DFT results

Calculations on PbBiAsO₅ in P1̄, No. 2 with PBEsol yield a hole conductivity effective mass (directional harmonic mean) of 2.435 m_0, a modulus of rigidity (Hill average) of 21.62 GPa, a Hill-averaged Young's modulus of 52.74 GPa, a ν_VRH of 0.220 and a longitudinal wave velocity of the polycrystalline aggregate of 2.845 km s⁻¹.